DFT results

Compound; Space group; Theory; net spin moment [Bohr magnetons per atom]
NRhSc₃; Cmcm; r²SCAN; 0.0
C20H22F6S2Sb; P-1; r2SCAN+rVV10; 0.0
AlIrO₆Y; P-31c; r²SCAN; 0.0
Cr3Pd2; C2/m; r²SCAN; 0.0
Sr2CuAl; Amm2; r²SCAN; 0.0
Ba₃Pt₂Sr₂; C2/m; r²SCAN; 0.0
LaN₄Sr₅; C2/m; r²SCAN; 0.0
MoNaO₈PuW; I-4; r²SCAN; 0.4